Calculated properties

Within DFT-PBEsol, Hf2OPbS5Sr (Imm2) is found to have an average nearest-neighbor distance around S (CN = 2) of 2.517 angstrom.